DFT results

Compound & Symmetry & Theory & Result \\
\hline
InO3Rh perovskite & - & GW (G0W0@r2SCAN) & quasiparticle weight at valence top 0.72; quasiparticle weight at conduction bottom 0.79 \\
rhombohedral C2FSc4 & R-3m & r2SCAN & states at the Fermi level 0.49 per eV per atom \\
Ag2CdGeO4 & I-4 & r2SCAN & absorption of a small sphere in water (400 to 700 nm) 4.5 μm²/μm³; absorption of a small sphere in water (700 to 1350 nm) 0.87 μm²/μm³ \\
triclinic C10H12INO6S & P1 & r2SCAN+rVV10 & energy above hull 380 meV/atom; cohesive energy 4.51 eV/atom; density 2.17 g/cm³; formation energy with spin-orbit coupling -0.262 eV/atom \\
orthorhombic B2Hf2Ni & Cmmm & r2SCAN & net magnetic moment 0.0 μB/atom \\
monoclinic C14H10CdN12S2 & C2/c & r2SCAN+rVV10 shifted to the HSE06 gap & onset of direct absorption at 1 per μm 3.78 eV; calculated onset above band gap 0.07 eV; onset of direct absorption at 10 per μm 4.56 eV; direct absorption at 589 nm 0.00 per μm; efficiency of an ideal solar cell 0.5 μm thick by direct absorption 0.3 % \\
monoclinic Br2Ni5O12Te4 & C2/c & r2SCAN+U+rVV10 & calculated least direct gap 3.06 eV; calculated band gap with spin-orbit coupling 3.01 eV \\
orthorhombic BeK2Po2 & Ibam & r2SCAN shifted to the HSE06 gap + SOC & refractive index at long wavelengths 2.39; electronic permittivity 5.73; refractive index at 589 nm 2.72; birefringence at long wavelengths 0.159; birefringence at 589 nm 0.207; onset of direct absorption at 1 per μm 1.89 eV \\